At the PET-OMAD-S (machine-learned potential) level, ScBiO4 [Cmmm] shows a Hill shear modulus of 67.46 GPa, a VRH Young's modulus of 176.4 GPa, a Poisson's ratio νH in the Hill approximation of 0.307, a polycrystalline longitudinal sound velocity of 5.957 km s⁻¹, a polycrystalline shear wave velocity of 3.140 km s⁻¹ and an elastic-constant Debye temperature TD of 446.1 K.
At the CHGNet 0.3.0 (machine-learned potential) level, AlB2-type MgB2 [P6/mmm] (+3% shear strain between [1-100] and [11-20]) shows a strain energy per atom of 1.427 meV per atom and a shear stress component of 1.658 GPa.
According to r²SCAN+D3(BJ), tetragonal Br2HK [I4/mcm] has a minimum optical phonon frequency ω_min at the Γ point (imaginary modes negative) of 38.60 cm^-1, a direction-averaged optical dielectric constant of 2.846, a static refractive index n(0) averaged over directions of 1.687 and an optical birefringence (extraordinary minus ordinary) of -0.184.
According to WC, Au2NiAg3In2 [C222] (remark: doubtful: it includes the strain energy of another functional's geometry) has an excess enthalpy over a mechanical mixture of I-4m2 AuAg2In and I-4m2 AuNi2In of 32.67 meV per atom.
According to DFT-HSE06, rhombohedral Ca2RuGa3 intermetallic [R-3m] has a volume of 19 Å3/atom.
At the DFT-r2SCAN level, TaNbWMo [P4mm] shows a room-temperature resistivity of 5 uOhm cm.
According to EAM (force field), AgPtCuAl [Pmmm] (remark: doubtful: it relaxed to a cell whose proportions differ from the given one's by over 8%) has a K0 of 142 GPa.
At the PET-OMat-S (machine-learned potential) level, tetragonal Zr2WMo intermetallic [P4mm] shows a K0 of 131 GPa.
At the DFT-HSE06 level, trigonal silver copper fluoride (AgCuF6) [P312] shows a lattice constant a of 4.886 Å, a lattice constant c of 4.631 Å and a ρ of 4.950 g/cm³.
According to HSE12s, monoclinic GeNb2O8Sr [C2/m] has a minimum optical phonon frequency ω_min at the Γ point (imaginary modes negative) of 72.72 cm^-1.
At the DFT-r2SCAN level, CrTiSiC3 [P3m1] (remark: without LO-TO splitting) shows a highest-frequency Γ mode without LO–TO splitting of 763 cm^-1.
At the DFT-r2SCAN level, tetragonal barium iron carbide (BaFe2C2) [I4/mmm] (under biaxial strain of -1.5% in the (001) plane) shows a volume of 14 Å3/atom.